DFT results

With r²SCAN, we obtain for Rh3Ru3Sc8Si2 (Pm-3m) a total magnetic moment per atom of 0.00 μ_B/atom.